First-principles data

Pd4Ta2O9 (P-3c1), temperature: 300, grain: 20, mass of: Pd, mass: 58.7 by Boltzmann equation in r²SCAN+U, with Pd's mass set to 58.7 (remark: without scattering by spins) => lattice thermal conductivity along b at 300 K by the Boltzmann equation in r2SCAN+U, with one element's mass changed 6.33 W/(m K), lattice thermal conductivity along c at 300 K by the Boltzmann equation in r2SCAN+U, with one element's mass changed 5.72 W/(m K), mean lattice thermal conductivity in grains of 20 nm at 300 K by the Boltzmann equation in r2SCAN+U, with one element's mass changed 2.23 W/(m K)
Ag2CuFeO4 (P2/m), temperature: 300, mass of: Fe, mass: 127.0 by Boltzmann equation in r²SCAN+U, with Fe's mass set to 127 (remark: without scattering by spins) => lattice thermal conductivity along b at 300 K by the Boltzmann equation in r2SCAN+U, with one element's mass changed 14.76 W/(m K), lattice thermal conductivity along c at 300 K by the Boltzmann equation in r2SCAN+U, with one element's mass changed 24.28 W/(m K)
FeMg2O8Ta2 (C2/c, monoclinic), temperature: 300, mass of: Ta, mass: 92.9 by Boltzmann equation in r²SCAN+U, with Ta's mass set to 92.9 (remark: without scattering by spins) => lattice thermal conductivity along b at 300 K by the Boltzmann equation in r2SCAN+U, with one element's mass changed 4.95 W/(m K), lattice thermal conductivity along c at 300 K by the Boltzmann equation in r2SCAN+U, with one element's mass changed 6.04 W/(m K)
MgNi2F6 (P42/mnm), temperature: 300, grain: 20, mass of: Mg, mass: 58.7 by Boltzmann equation in r²SCAN+U, with Mg's mass set to 58.7 (remark: without scattering by spins) => lattice thermal conductivity along b at 300 K by the Boltzmann equation in r2SCAN+U, with one element's mass changed 13.26 W/(m K), lattice thermal conductivity along c at 300 K by the Boltzmann equation in r2SCAN+U, with one element's mass changed 20.07 W/(m K), mean lattice thermal conductivity in grains of 20 nm at 300 K by the Boltzmann equation in r2SCAN+U, with one element's mass changed 6.98 W/(m K)